HSE06 hybrid DFT gives P on Si's site next to S on O's site in alpha-quartz SiO2 (P3221) (in its lowest form at each charge) (remark: the pair may not be bound; not checked against measurements) a trap level E_t − E_v (2+/1+) of 0.03 eV, a pressure coefficient of ε(+2/+1) − E_V of 65 meV/GPa and a pressure coefficient of the (+2/+1) transition level relative to the conduction band, as depth below the CBM of 40 meV/GPa.

optB88-vdW//rev-vdW-DF2 gives CH3 on CH3-precovered (6.8 nm⁻²) Co/Si-terminated CoSi(100) (cell cross-section 1.17 nm^2) (remark: the same calculation in rev-vdW-DF2 missed its lab check on clean surfaces; the layer rearranges into a higher form than its reference, and a lower one may exist) an adsorption energy (negative values indicate binding) of -1.56 eV and a change in E_ads with respect to the pristine surface (positive = less strongly bound) of 0.68 eV.

harmonic transition-state theory on optB88-vdW//rev-vdW-DF2 predicts that Ni(N,N,N',N'-tetramethylethylenediamine)Cl2* + AlI3* → Ni(N,N,N',N'-tetramethylethylenediamine)Cl* + AlClI3* on Al-terminated NiAl(100) (tmeda: tetramethylethylenediamine) (remark: the same calculation in rev-vdW-DF2 missed its lab check on barriers; an adsorbate has partly split; the barrier may be far too high, as the path may not begin at the reactant's lowest pose; only an estimate, as no saddle converged; further bonds break past the saddle) has a log10 of the reverse rate constant in s⁻¹ at 300 °C, per site at unit coverages of 6.7.

transition-state theory with Eckart tunneling on PBE0-D3(BJ)//ωB97X-D3(BJ) predicts that the gas-phase reaction BBr3 + CH3C(O)OH → BBr2OC(CH3)(O) + HBr (remark: the same calculation in ωB97M-V missed its lab check on rates; overstated, as the saddle lies below the reactants) has a log₁₀[k_∞(100 °C)/(cm³ molec⁻¹ s⁻¹)] of -11.0, a log₁₀[k_∞(200 °C)/(cm³ molec⁻¹ s⁻¹)] of -11.8, a log₁₀[k_∞(300 °C)/(cm³ molec⁻¹ s⁻¹)] of -12.3 and a log₁₀[k_∞(400 °C)/(cm³ molec⁻¹ s⁻¹)] of -12.7.

rev-vdW-DF2 predicts that the band of the bend of OH bonded to three La (the 4th highest in wavenumber of 4 such; one mode per cell) at the reacting site before the step O-H* + HfCl4 → O-HfCl3* + HCl on (0001)-oriented hexagonal La2O3 with a hydroxylated surface (OH coverage: 10.0 nm⁻²) (supercell cross-section 1.2 nm²) (remark: such values missed their lab check in r2SCAN+rVV10; one of several forms of this termination) has a wave number (harmonic) of 499 cm^-1.

RPBE//r²SCAN+rVV10 predicts that the ligand transfer F* + BCl3 → Cl* + BFCl2, which hands Cl to a top Al atom (originally bonded to 2 O and 2 F; already with 2 Cl in place of as many F) on fluorinated α-Al2O3 (0001) surface with an F coverage of 10.2 nm⁻² (1.37 nm^2 surface supercell) (remark: not checked against measurements; the starting surface has a lower form) has a binding energy of the reactant on the surface before reaction (negative if bound) of 0.43 eV.

r2SCAN meta-GGA gives Y–Gd co-doped polar o-phase HfO2 (Pca2_1) with Y on 6.25% and Gd on 6.25% of cation sites, compensated by vacancies on 3.12% of O sites (0 GPa, one Hf28Y2Gd2O62 quasirandom supercell, spatially uniform +P to −P switching, tetragonal pathway) (remark: the same calculation in r2SCAN+rVV10 missed its lab check; real films switch at far lower fields) a forward-switching intrinsic E_c, from the steepest gradient of the energy–polarization path of 10.2 MV/cm and a backward intrinsic coercive field (maximum-slope estimate from the switching path) of 3.3 MV/cm.

r2SCAN meta-GGA predicts that an O atom (bonded to 1 In and 2 Ga; 2.60 Å from the defect) at an O vacancy holding one H (charge -1; as H on metal; the missing O was bonded to 1 In and 3 Ga; nearest metals Ga at 1.4 Å, Ga at 2.0 Å, Ga at 2.3 Å, In at 3.1 Å and Ga at 3.3 Å) in amorphous oxide of In and Ga in the atomic ratio 1:2 (remark: such values missed their lab check; a learned potential made the glass; metals trap two of the electrons, and in HSE06 such forms are almost never as stable as charge +1) has a NQCC C_Q for ¹⁷O of 4.33 MHz and an EFG asymmetry parameter η of 0.76.

LAK on r²SCAN geometries gives an O atom (neighbours Ga at 1.91 Å (which has 4 O), Zn at 1.96 Å (4 O), Zn at 1.99 Å (4 O), Ga at 2.06 Å (4 O); 2.86 Å from the defect) at interstitial H (charge -1; as H on metal; nearest metals Ga at 1.6 Å, Zn at 2.1 Å, Ga at 2.3 Å, Ga at 2.9 Å and Ga at 3.1 Å) in amorphous oxide of Ga and Zn in the atomic ratio 2:1 (remark: such values missed their lab check; a learned potential made the glass; usually not the lowest form at this charge; includes a lasting rearrangement of the glass) a NQCC C_Q for ¹⁷O of 2.59 MHz and an EFG asymmetry parameter η of 0.32.

RPBE//rev-vdW-DF2 predicts that H2O adsorbed on Ru(0001) precovered with 2.9 tmm per nm² (1.02 nm² cell, tmm: trimethylenemethane) (remark: the same calculation in rev-vdW-DF2 missed its lab check on clean surfaces) has an adsorption energy (negative values indicate binding) of 0.01 eV.

transition-state theory on r²SCAN+rVV10 with PBEsol's prefactor gives a single Os atom adsorbed on Pd(100) (remark: this method missed its lab check on barriers; the adatom is metastable, as it's lower once it enters or rearranges the surface; the slab's magnetism may be an artefact) a k_hop per path along the easiest direction (T = 25 °C) of 2e-11 s⁻¹, a k_hop per path along the easiest direction (T = 100 °C) of 8.9e-07 s⁻¹, a k_hop per path along the easiest direction (T = 250 °C) of 0.18 s⁻¹ and a k_hop per path along the easiest direction (T = 400 °C) of 160 s⁻¹.

PBEsol with a finer k-mesh on r²SCAN+rVV10 geometries predicts that a shorted metal-ferroelectric-metal structure of Pca2_1 HfO2(001) with Ti-terminated TiN(111) as top and bottom electrodes (8 cation planes thick, rock-salt TiN strained to fit the film, abrupt single-domain model, polarization counted from cubic fluorite, with 1 O added for each outermost cation at its top interface) (remark: not checked against measurements) has an areal energy difference ΔE/A (polarised up minus polarised down) of -0.44 J/m2.

r²SCAN+rVV10 predicts that a Zr atom (in C2H6NZr; bonded to N, and to 4 O of the surface) of the adsorbed product of the step O-H* + (O)2Zr(NMe2)2* → (O)3Zr(NMe2)* + HNMe2 (earlier: Zr(NMe2)4 binds at O-H and loses NMe2 as HNMe2, then the grafted group loses NMe2 as HNMe2 to another O-H) on hydroxylated monoclinic ZrO2(-111), with 4.5 bridging OH per nm² (coverage 0.75 per nm²) (remark: the product may have lower forms) has a d(Zr–N) of 2.05 angstrom, a shortest adsorbate–surface Zr–O distance of 1.90 angstrom, a length of the longest bond from zirconium to surface oxygen of 2.74 angstrom and a height above the topmost non-hydrogen atom of the adsorbate-free surface of 0.8 angstrom.

RPBE//rev-vdW-DF2 gives CH4* dissociation to CH3* + H* on the Ti5Si3(0001) surface exposing both Si and Ti (remark: the program warned about an electronic state; the reactant is unbound in this method, so this means little) a forward barrier E_a,fwd, referenced to the adsorbed reactant of 0.82 eV.

GGA-PBEsol predicts that polar orthorhombic (Pca21) HfO2 with Al on 6.25% of the cation sites and W on 3.12% of the cation sites (mechanically free, single SQS configuration Hf29Al2WO64, uniform polarization flip, spacer layers turn polar and polar layers turn into spacers) (remark: the same calculation in r2SCAN+rVV10 missed its lab check; real films switch at far lower fields) has a forward-switching intrinsic E_c, from the steepest gradient of the energy–polarization path of 10.2 MV/cm and a backward intrinsic coercive field (maximum-slope estimate from the switching path) of 12.2 MV/cm.

TASK gives interstitial O near the interface of amorphous HfO2 on amorphous InGaZn4O7 (1.0 Å into the amorphous InGaZn4O7 from interface 2, bonded to 2 O at charge +2, bonded to 2 Hf + 1 Zn at charge -2) (remark: one site in one model; the defect moves or rebonds away from this site; not converged with the cell's size; its depth differs with its charge; the same calculation in HSE06 missed its lab check) an effective correlation energy U_eff at charge state 0 of 1.76 eV.